Calculations on Ge4STe3 [Pm, No. 6] with rev-vdW-DF2 yield a distance from germanium to the closest atom in its first coordination shell of 2.495 angstrom and a maximum distance from Ge to its first-shell neighbors of 3.294 angstrom.

With DFT-LDA, we obtain for Sn2Ge5Si5 [P3m1, No. 156] (remark: without LO-TO splitting) a highest-frequency Γ mode without LO–TO splitting of 475 cm⁻¹.

Calculations on Y2Sc2InN5 [R3m] (-4.5% biaxial strain in the (11-20) plane) with LAK yield a hole effective mass (harmonic mean over directions) of 0.827 mₑ.

Calculations on the cerium boride CeB6 [Pm-3m, No. 221] (+1% uniaxial strain along [111], other dimensions held) with DFT (PBE) yield a computed E_gap of 0.00 eV.